When the aqueous cleavage of the Si-N bond of Si(NHSiH3)F2-NHSiH3 (a cluster model of silicon nitride) by H2F3⁻ (3 further explicit waters, etchant at 1 mol/L, associative path) is calculated with PBE0-D3(BJ)/SMD//B3LYP-D4 (remark: this method missed its lab check; no saddle was found, so a constrained structure stands in for it), the G_rel of the 5th TS (Si-N bond scission, T = 25 °C, referenced to separated reactants) is -18.3 kJ/mol.